Computed values

Calculations on InAlGa6Sb8 [Pm] (intermediate pair configuration) with TPSSh (remark: doubtful: it includes the strain energy of another functional's geometry) yield an energy of the pair relative to the two isolated defects of 0.004 eV.
Calculations on As substituting for Se in Pb4SSe2Te [Cmmm] (1 in 8) with r2SCAN+rVV10+SOC (remark: doubtful: it includes the strain energy of another functional's geometry) yield a substitutional energy of 1.62 eV.
With HSE, we obtain for neutral S_Br in a sheet of ZrS2Br2 (supercell size: 30 atoms, reference: pure elements) an E_form of 2.00 eV.
Calculations on Ag2Cr2SiS6 [C2/m] with r²SCAN (remark: not the ground state) yield a smallest interatomic separation of 2.295 Å.
Calculations on the (010) surface of ZnTe [Pmmn] (19.8 Å film) with HSE yield a surface energy σ of 0.14 J/m2. In the lab, ZnTe (F-43m) shows a surface energy of 0.56 J/m² ((110) face, fracture energy, fracture experiments).
Calculations on the (110) surface of TaW2Mo8 [C2/m] (12.4 Å film) with HISS yield a N(E) within ~0.2 eV of EF of 0.491 states/eV per atom.
With DFT-LDA, we obtain for neutral V_P (site 1 of 3) in Ga6N2P3As [P3m1] (supercell size: 36 atoms, reference: pure elements) (remark: doubtful: it includes the strain energy of another functional's geometry) an E_form of 3.06 eV.
Calculations on Cr5Mn [Cmmm] with revTPSS yield a N(E) within ~0.4 eV of EF of 1.050 states/eV per atom.
Calculations on a free-standing 2D crystal of USb2O6 [C2/m] (1L) with HISS yield a calculated band gap Eg of 4.57 eV.
Calculations on the (110) surface of Gd3CuO6 [P-1] (11.8 Å film) with r²SCAN (remark: doubtful: the cells may differ in a second way, such as a distortion that only some of them made, so their differences needn't come from the stated change) yield an electron affinity (EA) of 4.81 eV.
With HSE, we obtain for Ge_As (site 1 of 4) in In7GaAs4Sb4 [Pm] (1 out of 8) a calculated energy gap between occupied and unoccupied states of 0.000 eV.
Calculations on the (100) surface of TiIrZn2 [P21/m] (9.9 Å film) with GGA-PBEsol yield an electron work function of 4.58 eV.